[r2SCAN] Pt2YGe2 (space group C2/m): reflectivity for light of wavelength 450 nm = 42 %, reflectivity for light of wavelength 550 nm = 47 %, reflectivity for light of wavelength 633 nm = 54 %, reflectivity for light of wavelength 650 nm = 55 %
[r2SCAN] Sr2Au4ZnAl3 (space group P-4m2): reflectivity for light of wavelength 450 nm = 69 %, reflectivity for light of wavelength 550 nm = 69 %, reflectivity for light of wavelength 633 nm = 68 %, reflectivity for light of wavelength 650 nm = 69 %
[r2SCAN] Ga5Ag2Mg5 (space group C2/m): reflectivity for light of wavelength 450 nm = 74 %, reflectivity for light of wavelength 550 nm = 73 %, reflectivity for light of wavelength 633 nm = 71 %, reflectivity for light of wavelength 650 nm = 71 %
[r2SCAN] Ga5Co2 (space group P6_3/mmc): reflectivity for light of wavelength 450 nm = 46 %, reflectivity for light of wavelength 550 nm = 47 %, reflectivity for light of wavelength 633 nm = 51 %, reflectivity for light of wavelength 650 nm = 51 %
[r2SCAN+rVV10] Bi2Pd3Sr2 (space group C2/m): reflectivity for light of wavelength 450 nm = 43 %, reflectivity for light of wavelength 550 nm = 47 %, reflectivity for light of wavelength 633 nm = 49 %, reflectivity for light of wavelength 650 nm = 50 %
[r2SCAN+rVV10] Bi2AgY (space group P4/nmm): reflectivity for light of wavelength 450 nm = 54 %, reflectivity for light of wavelength 550 nm = 52 %, reflectivity for light of wavelength 633 nm = 53 %, reflectivity for light of wavelength 650 nm = 53 %
[r2SCAN] Zr6Pb2O (space group P4/mnc): reflectivity for light of wavelength 450 nm = 47 %, reflectivity for light of wavelength 550 nm = 48 %, reflectivity for light of wavelength 633 nm = 51 %, reflectivity for light of wavelength 650 nm = 51 %
[r2SCAN] CoNbTa (space group Fmmm): reflectivity for light of wavelength 450 nm = 57 %, reflectivity for light of wavelength 550 nm = 59 %, reflectivity for light of wavelength 633 nm = 62 %, reflectivity for light of wavelength 650 nm = 62 %
[r2SCAN] GaPt4Mg5 (space group P4/mmm): reflectivity for light of wavelength 450 nm = 68 %, reflectivity for light of wavelength 550 nm = 77 %, reflectivity for light of wavelength 633 nm = 79 %, reflectivity for light of wavelength 650 nm = 79 %
[r2SCAN] Pt5As (space group C2/m): reflectivity for light of wavelength 450 nm = 55 %, reflectivity for light of wavelength 550 nm = 60 %, reflectivity for light of wavelength 633 nm = 63 %, reflectivity for light of wavelength 650 nm = 63 %
[r2SCAN] Ni8BaAs4 (space group I4/m): reflectivity for light of wavelength 450 nm = 48 %, reflectivity for light of wavelength 550 nm = 51 %, reflectivity for light of wavelength 633 nm = 52 %, reflectivity for light of wavelength 650 nm = 53 %
[r2SCAN] Ga4ZnCo (space group Ibam): reflectivity for light of wavelength 450 nm = 56 %, reflectivity for light of wavelength 550 nm = 54 %, reflectivity for light of wavelength 633 nm = 58 %, reflectivity for light of wavelength 650 nm = 59 %